Simulation summary

1. HfAg2Au (I4/mmm), on the lattice of TiAg2Au: PBEsol+SOC density of states within about 0.2 eV of the Fermi level 0.505 states/eV per atom